Simulation summary

Q: What does PBEsol give for cubic SrAl2 [Fd-3m] (using the BaAl2 cell parameters) (remark: doubtful)?
A: The Voigt-Reuss-Hill Poisson ratio ν_VRH is 0.159 and the isotropic aggregate VS is 3.243 km/s.

Q: What does vdW-DF-cx give for cubic Ba3PbO [Pm-3m] (using the Sr3PbO cell parameters)?
A: The Voigt-Reuss-Hill Poisson ratio ν_VRH is 0.288, the polycrystalline longitudinal sound velocity is 4.178 km/s, the isotropic aggregate VS is 2.280 km/s and the θD from elastic constants is 252.4 K.